monoclinic Ga3In3Sb2As4 in Pm by MACE-MPA-0 (machine-learned potential) => compression modulus 48 GPa